1. AlGaAs2(001) contacted by YRh5: r2SCAN with HSE06 band edges (remark: this method failed its lab check) n-type Schottky barrier 0.84 eV, p-type Schottky barrier 0.90 eV
2. Pm-3n Mo3Ga(111) on P-6m2 InSe(0001): r2SCAN+rVV10 with HSE06 band edges (remark: this method failed a lab check: a barrier's change between two metals on one substrate) n-type Schottky barrier 0.67 eV, p-type Schottky barrier 0.43 eV
3. InGaP2(001) contacted by Ni: r2SCAN with HSE06 band edges (remark: this method failed a lab check: a barrier's change between two contacts on one III–V crystal; this method failed a lab check: a barrier's change between two nitrides or other such compounds on Si or Ge) n-type Schottky barrier 0.78 eV, p-type Schottky barrier 0.95 eV
4. CuBSe2(110) (I-42d) with a HfH2(101) (I4/mmm) overlayer: r2SCAN+rVV10 with HSE06 band edges (remark: this method failed a lab check: a barrier's change between two metals on one substrate) n-type Schottky barrier 1.29 eV, p-type Schottky barrier 1.05 eV
5. La2O3(110) (Ia-3) with a SrSn(001) (Cmcm) overlayer: r2SCAN+rVV10 with HSE06 band edges (remark: this method failed a lab check: a barrier's change between two metals on one substrate) n-type Schottky barrier 1.57 eV, p-type Schottky barrier 3.34 eV
6. Ge/a-La0.7Al0.3O1.5 interface: r2SCAN with hybrid band edges (remark: a learned potential made the glass; this method failed its lab check) conduction band offset (barrier for electrons) 2.825 eV, valence band offset (barrier for holes) 2.063 eV
7. InGaP2(001) contacted by Ti3Ga: r2SCAN with HSE06 band edges (remark: this method failed its lab check) n-type Schottky barrier 0.51 eV, p-type Schottky barrier 1.22 eV
8. Nb2CS2/ML WSi2N4 contact: r2SCAN+rVV10 with HSE06 band edges (remark: this method failed a lab check: a barrier's change between two contacts, against spectra) n-type Schottky barrier 2.338 eV, p-type Schottky barrier 0.356 eV
9. AlGaSb2(001) contacted by Ru: r2SCAN with HSE06 band edges (remark: this method failed a lab check: a barrier's change between two contacts on one III–V crystal; this method failed a lab check: a barrier's change between two nitrides or other such compounds on Si or Ge) n-type Schottky barrier 0.61 eV, p-type Schottky barrier 0.24 eV
10. Mg(0001) on top of B-type pentoxide-structured Ta2O5(100): r2SCAN+rVV10 with HSE06 band edges n-type Schottky barrier 0.45 eV
11. YSn3 on Ge(110): r2SCAN with HSE06 band edges (remark: this method failed its lab check) n-type Schottky barrier 0.39 eV, p-type Schottky barrier 0.26 eV
12. BAs(110) contacted by Gd: r2SCAN with HSE06 band edges (remark: this method failed a lab check: a barrier's change between two contacts on one III–V crystal; this method failed a lab check: a barrier's change between two nitrides or other such compounds on Si or Ge; 4f levels left out) n-type Schottky barrier 1.41 eV, p-type Schottky barrier 0.35 eV
13. GaN(110) (F-43m) with a Zr3Te(110) (I-4) overlayer: r2SCAN+rVV10 with HSE06 band edges (remark: this method failed a lab check: a barrier's change between two metals on one substrate) n-type Schottky barrier 0.58 eV, p-type Schottky barrier 2.42 eV
14. KO(111) (Cmce) with a NbAs2(001) (C2/m) overlayer: r2SCAN+rVV10 with HSE06 band edges (remark: this method failed a lab check: a barrier's change between two metals on one substrate) n-type Schottky barrier 2.58 eV, p-type Schottky barrier 1.66 eV
15. SiGe(001) contacted by IrGa: r2SCAN with HSE06 band edges (remark: this method failed its lab check) n-type Schottky barrier 0.83 eV, p-type Schottky barrier 0.20 eV
16. ZrO2(210) (Pca21) with a Ni2Ge(001) (Pnma) overlayer: r2SCAN+rVV10 with HSE06 band edges (remark: this method failed a lab check: a barrier's change between two metals on one substrate) n-type Schottky barrier 1.77 eV, p-type Schottky barrier 3.73 eV
17. MoIr on 4H-SiC(000-1): r2SCAN with HSE06 band edges (remark: this method failed its lab check) n-type Schottky barrier 1.06 eV, p-type Schottky barrier 2.07 eV
18. Cd(0001) on top of rhombohedral perovskite-structured LaAlO3(10−10): r2SCAN+rVV10 with HSE06 band edges n-type Schottky barrier 1.65 eV
19. Si(001) contacted by C49-TiSi2, with segregated Cl: r2SCAN with HSE06 band edges (remark: this method failed its lab check) n-type Schottky barrier 0.58 eV, p-type Schottky barrier 0.53 eV
20. 6H-SiC(0001) contacted by AuSn: r2SCAN with HSE06 band edges (remark: this method failed its lab check) n-type Schottky barrier 1.25 eV, p-type Schottky barrier 1.66 eV
21. Mo_Co at the CoSi2(001)/Si0.5Ge0.5(001) interface, 1.62 × 10¹⁴ atoms per square centimeter: HSE06 (remark: a lone dopant may differ; an idealized interface; the same calculation in r2SCAN failed its lab check) electron Schottky barrier height 0.71 eV, Schottky barrier height to p-type material, φ_Bp 0.22 eV
22. B substituting for Ge at the NiGe(212)/Ge(001) interface, 1.55 × 10¹⁴ atoms per square centimeter: HSE06 (remark: this method puts another site lower; an idealized interface; the same calculation in r2SCAN failed its lab check) electron Schottky barrier height 0.68 eV, Schottky barrier height to p-type material, φ_Bp 0.06 eV
23. SiO2(001) (P41212) with a LaTe(100) (Fm-3m) overlayer: r2SCAN+rVV10 with HSE06 band edges (remark: this method failed a lab check: a barrier's change between two metals on one substrate) n-type Schottky barrier 1.64 eV, p-type Schottky barrier 5.92 eV
24. GeSe(100) (Pnma) with an YSi2(11-20) (P6/mmm) overlayer: r2SCAN+rVV10 with HSE06 band edges (remark: this method failed a lab check: a barrier's change between two metals on one substrate) n-type Schottky barrier 0.47 eV, p-type Schottky barrier 0.86 eV